{"compound": "amorphous InGaZnO4 (cooled at 270 K/ps)", "system": "O atom (of a hydroxyl; neighbours In at 2.18 Å (which has 6 O), In at 2.23 Å (6 O); H at 0.992 Å; 0.99 Å from the defect) at interstitial H (charge -1; as a hydroxyl; nearest metals Zn at 2.6 Å, In at 2.6 Å, In at 2.7 Å, Ga at 3.0 Å and In at 3.4 Å)", "method": "HSE06 on r2SCAN geometries", "remark": "such values missed their lab check; a learned potential made the glass; metals trap two of the electrons, and in HSE06 such forms are almost never as stable as charge +1", "quadrupole coupling C_Q of ¹⁷O [MHz]": 6.89, "field-gradient asymmetry η": 0.35}